* monoclinic PrCs3O3 in C2/m, no. 12: r2SCAN0 ρ 4.91 g/cm³, energy above the lowest-energy combination of other phases 69 meV/atom
* orthorhombic AlAu5Mg2 in Pbam, no. 55: r2SCAN ρ 12.95 g/cm³, energy above the lowest-energy combination of other phases 6 meV/atom, cohesive energy of the solid 3.48 eV per atom, density of states at the Fermi level 0.25 per eV per atom
* monoclinic ZrHf3O in C2/m, no. 12: r2SCAN ρ 11.54 g/cm³, energy above the lowest-energy combination of other phases 23 meV/atom, cohesive energy of the solid 6.70 eV per atom, density of states at the Fermi level 0.48 per eV per atom
* trigonal MgGeTeO6 in P-31c, no. 163: r2SCAN ρ 5.47 g/cm³, energy above the lowest-energy combination of other phases -3 meV/atom, cohesive energy of the solid 4.56 eV per atom
* monoclinic AlZn11Sc in C2/m, no. 12: r2SCAN ρ 6.78 g/cm³, energy above the lowest-energy combination of other phases 10 meV/atom, cohesive energy of the solid 1.97 eV per atom, density of states at the Fermi level 0.23 per eV per atom
* tetragonal VZrSi in P4/nmm, no. 129, no spin: r2SCAN ρ 5.78 g/cm³, cohesive energy of the solid 5.82 eV per atom, density of states at the Fermi level 0.424 per eV per atom
* orthorhombic RuMnAs2 in Pmn21, no. 31: r2SCAN ρ 8.08 g/cm³, energy above the lowest-energy combination of other phases 54 meV/atom, cohesive energy of the solid 4.19 eV per atom, density of states at the Fermi level 0.46 per eV per atom
* monoclinic Sn16In31PdSe16 in P2, no. 3: r2SCAN+rVV10 ρ 5.52 g/cm³, energy above the lowest-energy combination of other phases 91 meV/atom, cohesive energy of the solid 3.16 eV per atom, density of states at the Fermi level 0.07 per eV per atom
* CeMn2Ge4O12 in P4/nbm: r2SCAN+U ρ 5.08 g/cm³, energy above the lowest-energy combination of other phases -1 meV/atom
* orthorhombic WInO4 in Cmmm, no. 65: r2SCAN+U ρ 8.29 g/cm³, energy above the lowest-energy combination of other phases -34 meV/atom
* tetragonal NiTi4Si in P4/mcc, no. 124: r2SCAN ρ 5.05 g/cm³, energy above the lowest-energy combination of other phases 32 meV/atom, cohesive energy of the solid 5.14 eV per atom, density of states at the Fermi level 0.80 per eV per atom
* Sr7Cu16MgO24 in Cm: r2SCAN+U ρ 5.45 g/cm³